the gas-phase dissociative electron attachment e⁻ + SiH2(C2H4) → SiH2⁻ + C2H4 was studied in B2GP-PLYP-D3(BJ)//ωB97X-D3(BJ) (remark: not checked against measurements), where its thermochemical threshold E_th(0 K) equals 0.89 eV.

Pca2₁ HfO2 with La on 6.25% and Mo on 3.12% of the cation sites (mechanically free, single Hf29La2MoO64 SQS, monodomain, long axis as 1, polarization as 3, sign of P taken from the fluorite reference) was studied in PBEsol (remark: not checked against measurements), where its elastic constant C44 equals 84 GPa, its elastic constant C55 equals 78 GPa and its elastic constant C66 equals 115 GPa.

Within PBEsol, interstitial Ga diffusion in cubic diamond (carbon) (path: the lowest for long-range travel along one line, charge +1) (remark: a rival form or path lies close; the same calculation in r2SCAN missed its lab check) is found to have a lowest eigenvalue of the saddle-point elastic dipole tensor relative to the orientation-averaged ground state (positive for lattice expansion) of -38.2 eV, a second-largest eigenvalue of the migration dipole tensor P_sad − ⟨P_gs⟩, ground state averaged over its orientations, positive sign for dilation of -8.7 eV and a max. principal value of the migration dipole tensor, transition state minus orientational average of the ground state (> 0 for expansion) of 44.5 eV.

Within HSE06-D3(BJ)//r²SCAN+rVV10, the etch step (*Si)3SiF + HF(g) → (*Si)2SiF2 + *SiH (HF breaking the Si-Si back bond) on H-terminated Si(111) with one H per top-layer Si atom (lateral cell area of 1.15 nm²) (remark: r2SCAN+rVV10 missed its lab check on barriers) is found to have an E_a from the adsorbed state of 1.99 eV, an energy of the transition state relative to the isolated reactants of 1.71 eV and a barrier height for the reverse reaction of 2.13 eV.